Simulation summary

compound & symmetry & system & method & remark & result \\
\hline
ordered Mg$_{0.2}$Cd$_{0.2}$Zn$_{0.6}$Se & R3m, no. 160 & on the lattice of MgCdZn3S5 & DFT-r2SCAN & - & relative permittivity ε$_r$ (electronic contribution, averaged over directions) 5.909; static refractive index n(0) averaged over directions 2.431 \\
Na2HgCl4 & Cmmm & - & G0W0+BSE & - & lowest direct exciton binding energy 1.381 eV; refractive index at 589 nm including excitonic effects 1.765 \\
ordered Sc$_2$Hf$_{0.5}$Ti$_{0.5}$Ir$_3$ & C2/m, no. 12 & +1% biaxial strain in the (100) plane & HSEsol & - & computed electronic band gap 0.00 eV \\
monoclinic Cu$_2$SiS$_3$ & - & +1.2% uniaxial strain along [001] & DFT-r2SCAN & - & elastic strain energy 0.841 meV atom⁻¹; stress along the uniaxial loading direction (positive for tension) 1.293 GPa \\
ordered NaCd$_{0.5}$Zn$_{0.5}$F$_3$ & Fm$\bar{3}$m, no. 225 & - & DD-RSH-CAM & - & computed E$_g$^dir 9.472 eV \\
In$_4$P$_2$BiSb & P3m1, no. 156 & - & optB88-vdW & - & formation energy from the elements -0.04 eV/atom \\
Al$_2$BAs$_3$ & P3m1, no. 156 & -0.5% uniaxial strain along [0001] & DFT (LDA) & - & V/N 19.3 Å³/atom \\
CuLaMg & P4/nmm, no. 129 & - & DFT-HSE06 & - & frequency of the lowest Γ-point optical mode (negative values denote imaginary frequencies) 67.29 cm^-1 \\
CrV$_3$Zr$_4$Ge$_4$ & C2/m, no. 12 & - & r²SCAN+rVV10 & - & V/N 16.5 Å³/atom \\
FeGe$_2$ (iron digermanide) & I4/mcm, no. 140 & - & AM05 & - & net magnetization 0.40 μB per atom \\
HfCo$_2$Si$_2$ & I4/mmm, no. 139 & - & r²SCAN+SOC & - & V/N 13.1 Å³/atom \\
HfAg2 & P4/nmm & - & DFT-HSE06 & - & elastic tensor component C$_{44}$ 57.63 GPa; VRH Poisson's ratio 0.317; longitudinal sound velocity v$_l$ (polycrystalline) 3.681 km/s; polycrystalline transverse sound velocity 1.904 km/s; Debye temperature derived from elastic moduli 236.5 K \\
BiNa$_2$Cs & Pmmn, no. 59 & at 3 GPa & DFT-r2SCAN & doubtful: the result may have an error that comes from the set-up or the analysis; without LO-TO splitting & highest phonon wavenumber at q = 0 (without LO–TO splitting) 175 cm^-1 \\
NbRuBi & F-43m & - & r²SCANh & - & V/N 20.4 Å³/atom \\
PbScAgO$_4$ & I$\bar{4}$, no. 82 & - & MS1 & - & directionally averaged hole effective mass (harmonic mean) 3.592 mₑ \\
SnPt$_5$P & P4/mmm, no. 123 & - & DFT (LDA) & - & DOS within ~0.2 eV of E$_F$ 0.354 states/eV per atom \\
Ca2Si & Fm-3m & - & DFT-PBEsol & - & V/N 29.8 Å³/atom \\
Si4GeSn3 & R3m & +2% biaxial strain in the (0001) plane & PET-OMAD-S (machine-learned potential) & - & frequency of the lowest Γ-point optical mode (negative values denote imaginary frequencies) 26.57 cm^-1 \\
ordered In$_{0.5}$Ga$_{0.5}$Sb & P4/nmm, no. 129 & - & DFT-PBEsol & - & formation energy from the elements 0.01 eV/atom \\
AlGa$_2$N$_3$ & P3m1, no. 156 & at 10 GPa & G0W0+BSE & - & refractive index at 589 nm including excitonic effects 2.196 \\
SnCuZr$_2$ & P4/mmm, no. 123 & on the lattice of Ti2CuSn & HSE12s & - & DOS within ~0.2 eV of E$_F$ 0.605 states/eV per atom \\
InIrFeHf & F$\bar{4}$3m, no. 216 & +2.4% biaxial strain in the (110) plane & AM05 & - & DOS within ~0.2 eV of E$_F$ 0.319 states/eV per atom; average electron speed at the Fermi level 2.340 10⁵ m/s \\
AgLaSb & P$\bar{6}$m2, no. 187 & - & DFT-HSE06 & - & polycrystalline transverse sound velocity 2.299 km/s; Debye temperature derived from elastic moduli 252.9 K \\
YLuTa2O8 & C2 & - & r²SCAN+D3(BJ) & without LO-TO splitting & highest phonon wavenumber at q = 0 (without LO–TO splitting) 827 cm^-1 \\